Simulation summary

Calculations on the gas-phase dissociative ionization e⁻ + CF3CN → CF2CN + F⁺ + 2 e⁻ (parent molecule: trifluoroacetonitrile) with PBE0-D3(BJ)//ωB97X-D3(BJ) yield a 0 K thermochemical limit for the reaction of 22.22 eV.
With PBE0-D3(BJ)//ωB97X-D3(BJ), we obtain for the reaction AcOH(g) + e⁻ → CH$_2$C(O)OH⁻(g) + H(g) (parent molecule: acetic acid) (remark: not checked against measurements) a 0 K thermochemical limit for the reaction of 2.40 eV.